Computed values

| Formula | System | Functional | Remark | Reactant adsorption energy (negative if bound) [eV] |
|---|---|---|---|---|
| SiO2 (amorphous, free surface OH: 1.4 nm⁻²) | etch step (*O)2SiF2 + HF(g) → (*O)SiF3 + *OH (HF breaking the Si-O back bond; once the site has reacted with 1 HF), reacting Si: initial d(Si-F) = 1.58, 1.58 Å, d(Si-O) = 1.59, 1.61 Å, 1.59 Å bond broken, 1.45 nm² supercell | r²SCAN+rVV10 | not checked against measurements; one patch of a glass that a learned potential made; one site of one small amorphous model; the surface is metastable, as it has a lower form | -0.56 |